Calculated properties

BiAgSr (#187); HSE06 hybrid DFT; C33: 62.31 GPa; C44: 11.49 GPa; VRH Poisson's ratio: 0.281; isotropic aggregate V_P: 3.032 km/s; polycrystalline transverse sound velocity: 1.673 km/s; Debye characteristic temperature from elastic data: 175.9 K
chalcopyrite cadmium germanium diphosphide (#122); SCAN0; computed minimum direct band gap: 2.628 eV [experiment: band gap 1.8 eV (chalcopyrite, 298 K)]
cubic Na3SbSe4 (I-43m), at 6 GPa; HSE06@PBE; computed bandgap energy: 1.54 eV
LaNa2SbSe4 (#10); HSE06 hybrid DFT; volume: 27.2 Å3/atom